At the DFT-PBEsol level, Ni on the Au site (Ni_Au) in purple plague (gold dialuminide) (on 1 of 8 sublattice sites) shows a substitution energy of 0.0 eV.
According to DFT-r2SCAN, B on the C site (B_C) in Hf₂CSb (space group R-3m) (on 1 of 7 sublattice sites) has a substitution energy of 0.5 eV.
According to r2SCAN+D3(BJ), Ga on the Si site (Ga_Si) in NbSiSe (space group P4/nmm) (on 1 of 8 sublattice sites) has a substitution energy of 0.4 eV.
According to DFT-PBEsol, Cu substituting for Ir in V2Ru3Ir3 (space group P-6m2) (1 in 9) has a substitution energy of 1.1 eV.